{"formula": "B1 SrO", "case": "(110)-plane biaxial strain: -1.2%", "xc": "HSE", "computed smallest direct gap [eV]": 4.828, "expt.": "unstrained SrO (NaCl structure, Fm-3m): smallest direct gap = 5.79 eV (2 K, at X)"}
{"formula": "Rb3NaH4Po4", "sg": "Imm2", "xc": "GGA-PBEsol", "D(E) averaged from about 0.4 eV below to about 0.4 eV above EF [states/eV per atom]": 0.378}
{"formula": "cadmium platinum arsenide (CdPt5As)", "sg": "P4/mmm, no. 123", "case": "in the CdPt5P lattice", "xc": "TM", "D(E) averaged from about 0.2 eV below to about 0.2 eV above EF [states/eV per atom]": 0.440}
{"formula": "In7PSb6", "sg": "I-4m2", "xc": "GGA-PBEsol", "frequency of the lowest Γ-point optical mode (negative values denote imaginary frequencies) [cm-1]": 27.62, "mean κ_lat (T = 300 K) [W/(m·K)]": 7.348, "lattice thermal conductivity κ⊥ (normal to c) at room temperature [W/(m·K)]": 8.408, "average lattice thermal conductivity of the isotopically pure crystal at room temperature [W/(m·K)]": 7.377}